First-principles data

MgAgZn3 (No. 11) by r2SCAN meta-GGA → nearest neighbours (Zn–Zn) 2.49 Å, nearest neighbours (Ag–Zn) 2.61 Å, nearest neighbours (Mg–Zn) 2.74 Å
Sr3Cu4 (Cmcm) by r2SCAN meta-GGA → unscreened plasma energy of free electrons 2.94 eV, least unscreened plasma energy over polarisations 2.15 eV, lowest plasmon 6.94 eV, plasmonic quality −ε1/ε2 at 633 nm 0.79, sunlight absorbed by an opaque piece 35 %, daylight through a 10 nm film 40 %
Cs2PdH2 (No. 139) by r²SCAN+rVV10 → nearest neighbours (Pd–H) 1.69 Å, nearest neighbours (Cs–H) 3.07 Å
BaMo3(BO3)4 (No. 5) by r²SCAN+U → shear modulus 51.4 GPa, Young's modulus 139 GPa, Poisson ratio 0.35, density 4.77 g/cm³, hydrostatic bulk modulus 138 GPa, universal anisotropy index 2.5
CsBO2 (R-3c) by r²SCAN shifted to the HSE06 gap → refractive index at 589 nm (across c) 1.62, refractive index at 589 nm (along c) 1.56
PtZn2Ga (No. 194) by r2SCAN meta-GGA → permittivity at 633 nm (ε1) 5.1, permittivity at 633 nm (ε2) 15
V2Rh6Pt (No. 12) by r2SCAN meta-GGA → field gradient Vzz (V) -0.47 ×10²¹ V/m², field gradient's asymmetry (V) 0.72, quadrupole coupling size (V) 0.592 MHz, highest NQR line (V) 0.120 MHz
Cs3HSe2O8 (No. 15) by r2SCAN meta-GGA → elastic constant (C44) 11.6 GPa, elastic constant (C55) 11.7 GPa, elastic constant (C66) 8.2 GPa, elastic constant (C15) 0.1 GPa, elastic constant (C25) 5.0 GPa, elastic constant (C35) -1.3 GPa